Calculated properties

Compound  Space group  Functional  Bulk modulus [GPa]
tetragonal ordered MgTe0.75Se0.25  P-4m2  r2SCAN  40